Calculated properties

Compound	Space group	Theory	Result
P-421m BaS3(001) on I4/mmm Cs2HgO2(001)	-	r2SCAN+rVV10 with HSE06 band edges	valence band step from Cs2HgO2 to BaS3 -1.48 eV; conduction band step from Cs2HgO2 to BaS3 -2.43 eV
film of LaOBr(001) [P4/nmm] on SnSe(010) [Cmcm]	-	r2SCAN+rVV10	work per unit area to separate the interface into two free surfaces 0.269 J m-2; d_min (film–substrate) 3.62 Å; potential step due to the interface dipole -0.185 eV
film of RbF(100) [Fm-3m] on ZnTe(110) [F-43m], fit 2	-	r2SCAN+rVV10	work per unit area to separate the interface into two free surfaces 0.203 J m-2; d_min (film–substrate) 1.92 Å; potential step due to the interface dipole -1.19 eV
Nb3MoB8	P6/mmm	r2SCAN	cell volume per atom 9 Å³/atom